orthorhombic Ti<sub>3</sub>Ru in #71 by HSEsol → mean atomic volume 15.2 A^3/atom
TiSi2C3 in P3m1, at 5 GPa by r2SCAN → mean atomic volume 11.0 A^3/atom
orthorhombic PbMg<sub>3</sub>Se<sub>2</sub>Te<sub>2</sub> in #38 by PBEsol (remark: without LO-TO splitting) → highest phonon wavenumber at q = 0 (without LO–TO splitting) 279 cm-1
tetragonal KAgH<sub>3</sub> in #139 by PET-MAD-S 1.6 (machine-learned potential) → ΔE<sub>f</sub> -0.01 eV per atom
rhombohedral Ge<sub>3</sub>Sb<sub>2</sub>S<sub>6</sub> in #160 by LDA → mean atomic volume 20.3 A^3/atom
monoclinic Zn<sub>2</sub>Sn<sub>2</sub>As<sub>3</sub>Sb in #5 by LDA → mean atomic volume 26.3 A^3/atom
Ti2ZrVGe2 in P-4m2, -1% biaxial strain in the (001) plane by HSEsol → mean atomic volume 16.1 A^3/atom
Sr2PdH4 in I4/mmm by PBEsol → hole effective mass (harmonic mean over directions) 1.028 m_e, VRH shear modulus G 23.04 GPa, VRH Young's modulus 58.49 GPa, elastic modulus C<sub>11</sub> 85.06 GPa, elastic modulus C<sub>12</sub> 18.26 GPa
L12 NbRh<sub>3</sub> by HSE06 → DOS near E<sub>F</sub> (about ±0.4 eV) 0.398 states/eV per atom
orthorhombic Ti<sub>5</sub>Ga in #65 by TM → mean atomic volume 16.4 A^3/atom
cubic ScTiCo<sub>4</sub> in #216, in the ScHfCo<sub>4</sub> lattice by SCAN+rVV10 (remark: doubtful) → net spin moment 0.61 μB/atom
rhombohedral ZnSnCl<sub>6</sub> in #148 by PBEsol → hole effective mass (harmonic mean over directions) 0.939 m_e, VRH shear modulus G 18.10 GPa, VRH Young's modulus 44.97 GPa, elastic modulus C<sub>11</sub> 45.47 GPa, elastic modulus C<sub>12</sub> 11.36 GPa